Computed values

| crystal | symmetry | system | theory | remark | result |
|---|---|---|---|---|---|
| GdP(110) surface | Fm-3m | 10.0 Å thick layer | r2SCAN | doubtful | spin polarization ratio near the Fermi energy 48.27 % |
| TiMg₇H₁₆ | Fm-3m | - | BLYP | doubtful | spin polarization ratio near the Fermi energy 43.77 % |
| In₃CuSc₁₂ | P4/mmm | Pb_In center (site 1 of 2), on 1 of 6 sublattice sites | PBEsol | doubtful: the average over energy may be far from the value at the Fermi level itself, and can even change the other way | spin polarization ratio near the Fermi energy 17.89 % |
| CuPd₇ | Fm-3m | Fe_Cu center, on 1 of 4 sublattice sites | HSE03 | - | spin polarization ratio near the Fermi energy -66.49 %; maximum local spin moment 3.876 Bohr magnetons |